Calculated properties

We ran BEEF-vdW on a Ge dopant on a Ga site in rhombohedral Na3GaF6 (space group R-3) (1 out of 4) and found that its theoretical widest gap near the Fermi level is 3.980 eV and its theoretical gap between filled and empty levels is 0.505 eV. When a W dopant on a Mo site (site 3 of 4) in triclinic TaMo4Se10 (space group P1) (1 out of 8) is calculated with r2SCAN+D3(BJ) (remark: doubtful: it includes the strain energy of another functional's geometry), the substitution energy is 0.42 eV. We ran DFT (r2SCAN) on the (110) surface of Ni3ZnAl2 (space group P4/mmm) (6.1 Å film) and found that its mean distance to the nearest neighbour is 2.416 Å, its distance between the film's outermost nuclei is 4.216 Å and its shortest distance between two atoms is 2.349 Å. We ran DFT (PBEsol) on the (001) surface plane of tetragonal CrBr2 (space group P42/mnm) (3.7 Å thick layer) and found that its theoretical band gap is 0.00 eV. We ran MEAM (force field) on the (11-20) surface plane of rhombohedral PdNi7 (space group R-3m) (3.8 Å thick layer) and found that its surface energy is 1.88 J/m2. We ran DFT (r2SCAN) on a C dopant on a N site (next to 1 Ga and 3 In) in rhombohedral ordered In0.5Ga0.5N (space group R3m) (1 out of 14) and found that its net spin moment of the cell is 1 μB and its largest spin moment on one atom is 0.237 μB. When orthorhombic Be3ZnSeTe3 (space group Pmm2) is calculated with PBEsol+D3(BJ), the theoretical band gap is 1.66 eV. When a Bi dopant on an As site in monoclinic Sc4Sb2AsTe (space group P2/m) (1 out of 4) is calculated with rev-vdW-DF2 (remark: doubtful: it includes the strain energy of another functional's geometry), the substitution energy is 1.40 eV. When Sn2HgSe3 (space group C2/c) is calculated with PET-MAD-S 1.6 (machine-learned potential), the formation energy is -0.30 eV/atom. When monoclinic TiMo3Ge8 (space group Pm) is calculated with PET-OMAD-S (machine-learned potential), the energy of mixing from TiGe2 and MoGe2 in the Pnma structure is 9.528 meV/atom. When the (100) surface plane of tetragonal CaY2O2 (space group I4/mmm) (9.7 Å thick layer) is calculated with DFT-LDA (remark: doubtful), the density of states within about 0.2 eV of the Fermi level is 0.639 states/eV per atom. We ran PBEsol+DMFT on the (11-20) surface plane of rhombohedral Mn3Fe5 (space group R-3m) (3.6 Å thick layer) (remark: not the ground state) and found that its largest lasting moment of a d shell in the paramagnet is 1.520 μB, its largest instantaneous moment of a d shell is 2.493 μB and its mass enhancement of the quasiparticles is 3.012.